First-principles data

Task: estimate the PBEsol result for fcc aluminum(110) (5.6 Å thick).
Answer: average nearest-neighbor distance ⟨dNN⟩ 2.778 Å, height difference between the highest and lowest nuclei in the film 4.103 Å and minimum interatomic distance 2.778 Å